{"formula": "Si dangling bond (backed by three N) with added H near the interface of SiO2 on Si3N4 (model 2)", "case": "5.4 Å into the a-Si3N4 from interface 1", "xc": "DFT (r2SCAN)", "remark": "one site in one model; this method missed its lab check", "Si–H bond length in charge state 0 [Å]": 1.432, "ν̃_harm(Si-H), charge state 0 [cm⁻¹]": 2579, "anharmonic Si–H stretch-mode frequency at charge state 0 [cm⁻¹]": 2535, "harmonic Si-D bond-stretching wavenumber, charge state q = 0 [cm⁻¹]": 1856, "anharmonic Si-deuterium stretching vibrational frequency in the 0 charge state [cm⁻¹]": 1833}